{"compound": "FeCrBr₆", "space_group": "Fdd2", "method": "r2SCAN+rVV10", "conduction band edge spin splitting [eV]": 2.08}
{"compound": "CsCrCl₃", "space_group": "C2/c", "method": "r²SCAN", "conduction band edge spin splitting [eV]": 0.00}
{"compound": "Cs₄CaCr₃Br₁₂", "space_group": "Im3̄", "method": "r²SCAN", "conduction band edge spin splitting [eV]": 2.12}
{"compound": "Cs₃V₄F₁₂", "space_group": "R3m", "method": "r2SCAN+U", "conduction band edge spin splitting [eV]": 0.00}
{"compound": "LiFeSiO4", "space_group": "I-4", "method": "r2SCAN+rVV10", "conduction band edge spin splitting [eV]": 0.00}
{"compound": "Co₂(TeO₃)Cl₂", "space_group": "P2₁/m", "method": "r2SCAN+rVV10", "conduction band edge spin splitting [eV]": 0.00}